Simulation summary

monoclinic Sc3SbO3 (C2/m); SevenNet-l3i5 (machine-learned potential) (remark: without LO-TO splitting); highest optical phonon frequency at Γ: 477 1/cm
Pt4Cu3 (I4/mmm); DFT-PBEsol (remark: without LO-TO splitting); highest optical phonon frequency at Γ: 247 1/cm